Simulation summary

Compound, Symmetry, Case, Theory, Remark, Result
trirutile zinc tantalate, -, "Ge atom occupying a Zn lattice site (Ge_Zn), 1 of 4 replaced", DFT (PBEsol), -, ΔE_sub 1.4 eV
Lu2TlF7, Cmmm, -, DFT (PBEsol), -, electron effective mass 0.93 mₑ
Nb3Ru5B2, P4/mbm, "Cl atom occupying a B lattice site (Cl_B), 1 of 8 replaced", optPBE-vdW, doubtful: it includes the strain energy of another functional's geometry, ΔE_sub 5.1 eV
Ag4Al3 (1 0 1) surface, I4/mmm, thickness t = 8.5 Å, r2SCAN meta-GGA, -, average nearest-neighbor distance ⟨dNN⟩ 2.710 Å; film thickness measured between the outermost atomic centers 7.715 Å; smallest interatomic separation 2.639 Å
HfZrMoZn, F-43m, "neutral H interstitial (H_i), periodic cell with 32 atoms", r2SCAN meta-GGA, -, maximum displacement of a host atom from its unrelaxed position 0.244 Å
YAuCuIn, -, "(110)-oriented slab, t ≈ 10 Å, outermost Au atoms replaced with Pt", DFT (PBEsol), doubtful, D(E) averaged from about 0.2 eV below to about 0.2 eV above EF 0.601 states/eV per atom
MgZrRhIn, F-43m, -, PET-MAD-S 1.6 (machine-learned potential), -, lowest optical-branch frequency at the BZ center (negative for an imaginary mode) 134.9 cm^-1
Cu3Au-type VIr3, -, -, r2SCAN meta-GGA, -, D(E) averaged from about 0.4 eV below to about 0.4 eV above EF 0.599 states/eV per atom
potassium tetrachloroferrate(III) (KFeCl4), P21/c, "(0 0 1)-oriented surface, thickness t = 14.6 Å", DFT (PBEsol), -, ionisation energy 7.0 eV
Sn3Ge7Si2, Cm, "As substituting for Ge (site 3 of 7), 1 in 21", AM05, -, D(E) averaged from about 0.4 eV below to about 0.4 eV above EF 0.164 states/eV per atom
SrPt2ZnGe (1 0 0) surface, I-4m2, thickness t = 4.3 Å, HSE06 hybrid DFT, -, D(E) averaged from about 0.2 eV below to about 0.2 eV above EF 0.351 states/eV per atom
Sr2CaPt6PdB2, P-1, "neutral Pt antisite on the B site (Pt_B), periodic cell with 36 atoms", DFT (PBEsol), -, D(E) averaged from about 0.4 eV below to about 0.4 eV above EF 0.378 states/eV per atom